Calculated properties

When CaPt2Zn2 (space group I4/mmm) is calculated with DFT (r2SCAN), the mean atoms-in-molecules (AIM) charge on Ca is 1.47 e, the mean atoms-in-molecules (AIM) charge on Pt is -1.06 e and the mean atoms-in-molecules (AIM) charge on Zn is 0.33 e.
We ran DFT (r2SCAN) on La3Rh2Pd2Ge4 (space group Immm) and found that its absorptive part ε2 of the interband dielectric function averaged from 800 to 2500 nm is 31.
When monoclinic Sc6Pt5Al (space group P2/m, monoclinic) is calculated with DFT (r2SCAN), the ρλ product along the least favorable axis is 14.2 ×10⁻¹⁶ Ω m².
When trigonal RhNpRuO6 (space group P-31c, trigonal) is calculated with r2SCAN+U, the E_above_hull is 148 meV atom⁻¹ and the theoretical density is 8.67 g/cm3.
When monoclinic Na3Ac2BiS6 (space group C2/m, monoclinic) is calculated with r2SCAN+rVV10, the hole eff. mass (13° from [101]) is 1.2 m_0, the effective hole mass parallel to b is 1.9 m_0 and the hole eff. mass (16° from [10−1]) is 2.1 m_0.
We ran DFT (r2SCAN) on tetragonal Cs2Cu2CrS4 (space group P4_2/mcm, tetragonal) and found that its electron effective mass m* is 0.86 m_0.
We ran hybrid DFT (HSE06) on monoclinic Sc3BrCl7 (space group Cm, monoclinic) and found that its calculated band-gap energy is 0.0 eV.
We ran DFT (r2SCAN) on tetragonal ZrNi6Sn (space group P4/mmm, tetragonal) and found that its reflectance (λ = 450 nm) is 49 %, its reflectance (λ = 550 nm) is 61 %, its reflectance (λ = 633 nm) is 68 % and its reflectance (λ = 650 nm) is 70 %.